{"formula": "a-InGaZnO4", "case": "Zn atom (neighbours O at 1.92, 1.94, 2.02 and 2.03 Å; nearest metal Ga at 3.06 Å; 2.67 Å from the defect) at interstitial H (charge +1; as a hydroxyl; nearest metals Zn at 2.5 Å, Zn at 2.5 Å, In at 2.6 Å, Zn at 2.7 Å and Ga at 3.1 Å)", "xc": "r²SCAN ΔSCF", "remark": "not checked against measurements; a learned potential made the glass; includes a lasting rearrangement of the glass; without the cell's charged background, about 0.2 eV higher per unit of positive charge", "core-level Zn 2p binding-energy shift (relative to its element's mean in the defect-free film) [eV]": -0.43}